First-principles data

Rb2AgInBr6 (space group Fm-3m), -2.4% biaxial strain parallel to (001) by PET-OMat-S (machine-learned potential) -> mean atomic volume 33.5 Å3/atom
CuPtSb (space group F-43m) by GGA-PBE -> mean atomic volume 19.4 Å3/atom
W3NbSe2Te6 (space group Pm) by optB88-vdW -> mean atomic volume 26.5 Å3/atom
ZrMoN2 (space group P-6m2), +1.5% biaxial strain parallel to (0001) by GGA-PBEsol -> mean atomic volume 11.1 Å3/atom